Computed values

compound & functional & N-H distance in the transition state (breaking bond) [Å] & magnitude of the transition state's imaginary frequency (rigid slab) [cm-1] & net Bader charge on the adsorbate in the transition state [e] & zero-point correction to the forward barrier [eV] \\
\hline
reaction NH$_{2}$* → NH* + H* on Al-terminated D023-ZrAl$_{3}$(110) & rev-vdW-DF2 & 1.45 & 1276 & -1.44 & -0.20 \\